Task: estimate the EAM (force field) result for Fe5Pt4Ni (space group Pmmm) (remark: without LO-TO splitting).
Answer: maximum zone-center phonon frequency (no LO-TO splitting) 259 cm-1

Q: What does HSE06 give for Hf2FeNi9 (space group P4/mmm)?
A: The ΔE_f is -0.36 eV per atom.

Q: What does r2SCAN give for tetragonal SiC (space group I-4)?
A: The VRH shear modulus G is 164.5 GPa, the Young's modulus (Voigt–Reuss–Hill average) is 386.6 GPa, the elastic tensor component C11 is 385.4 GPa, the elastic tensor component C12 is 79.64 GPa and the elastic tensor component C13 is 114.8 GPa.
Experimentally, SiC (phase not stated) has a shear modulus of 179 GPa (ceramic, armour-grade tile, density 3.152 g/cm3, ultrasonic) and a Young's modulus of 420 GPa (297 K, CVD).

Task: estimate the MACE-MPA-0 (machine-learned potential) result for rhombohedral Pb₃Mg₂Se₅ (space group R-3m) (+2% (11-20) biaxial strain, out-of-plane dimension fixed).
Answer: E(ε) − E(0) 7.204 meV atom⁻¹ and mean biaxial stress (tension positive) 2.084 GPa